compound, space group, system, experimental value, method, remark, result
GaAlAsSb, R3m, (10-10) in-plane biaxial strain of +2%, -, PBE, without LO-TO splitting, maximum zone-center phonon frequency (no LO-TO splitting) 308 1/cm
NaTiNBr, R3m, (0001) in-plane biaxial strain of +3%, -, SCAN, -, Fermi-surface average of vF 2.425 10⁵ m/s; max. atomic spin moment ms 0.856 μ_B
Ga2AlBAs4, Pm, -, -, GFN1-xTB (tight binding), -, volume 20.3 Å³/atom
Ti3NbSi2Ge2, Pmmm, at 16 GPa, -, r2SCAN+rVV10, -, computed electronic band gap 0.00 eV
ZrPd2NiGe4, Pm, -, -, PBEsol, -, volume 16.2 Å³/atom
ScYN2, P-6m2, at 5 GPa, -, HSE06+D3(BJ), -, computed minimum vertical band gap 1.841 eV
rhombohedral bismuth iron oxide, -, (0001) in-plane biaxial strain of +0.5%, unstrained BiFeO3 (R3c): ordered moment 3.75 μB (for Fe), PBE, -, max. atomic spin moment ms 3.706 μ_B; elastic strain energy 0.429 meV atom⁻¹; mean in-plane stress σ∥ (positive = tensile) 1.350 GPa
PtCuAl3, P3m1, (0001) in-plane biaxial strain of +2%, -, PET-OMAD-S (machine-learned potential), without LO-TO splitting, maximum zone-center phonon frequency (no LO-TO splitting) 365 1/cm
Ru2VN3, P-6, -, -, PET-OMat-S (machine-learned potential), -, ΔEf 0.09 eV atom⁻¹
beta-quartz silicon(IV) oxide, -, -, -, r2SCAN, doubtful: it includes the strain energy of another functional's geometry, energy per atom referenced to the C2/c structure 0.86 meV atom⁻¹
BiSb3Te6, -, "sheet, biaxial in-plane strain ε = +2%", -, HSEsol, -, ionization potential 5.62 eV
MoWAl, I4mm, on the lattice of MoCrAl, -, optB88-vdW, -, N(E) within ~0.2 eV of EF 0.879 states/eV per atom; Fermi-surface average of vF 3.108 10⁵ m/s
ordered Si0.375Ge0.625, P-43m, (001) in-plane biaxial strain of -0.5%, -, PBE0@PBE, -, computed minimum vertical band gap 1.630 eV
ZrNiGe2Si2, C2, -, -, PBE, doubtful: it includes the strain energy of another functional's geometry, ΔEf -0.09 eV atom⁻¹
ordered Bi2S0.5Se2.5, -, sheet, -, PBEsol, doubtful, ionization potential 5.94 eV
Ga2Al2AsSb3, R3m, -, -, PBEsol, -, Debye temperature from elastic constants 284.0 K
TaSbO5, Cmmm, at 20 GPa, -, PBE, -, volume 16.0 Å³/atom
HgBa2Ca2Fe3O8, P4/mmm, -, -, PET-OMat-S (machine-learned potential), without LO-TO splitting, maximum zone-center phonon frequency (no LO-TO splitting) 581 1/cm
AgMnGe2O6, P2, -, -, PBE+U, -, ΔEf -1.67 eV atom⁻¹
PbAl2ZrO6, R32, -, -, PBE, -, mh* (harmonic average over directions) 1.374 m_0
Al2BAs3, P3m1, -, -, PBE, -, computed electronic band gap 0.32 eV
VSSe, P3m1, on the lattice of NbSSe, -, LDA, -, N(E) within ~0.4 eV of EF 0.658 states/eV per atom; spin polarization P close to the Fermi level -16.04 %; max. atomic spin moment ms 0.710 μ_B
Ta3SnS6, P63/mcm, -1% biaxial strain in the (0001) plane, -, CHGNet 0.3.0 (machine-learned potential), -, elastic strain energy 1.736 meV atom⁻¹; mean in-plane stress σ∥ (positive = tensile) -1.420 GPa
TaNbN2, P-6, -0.8% biaxial strain in the (0001) plane, -, PBEsol, -, strain perpendicular to the (0001) plane 0.428 %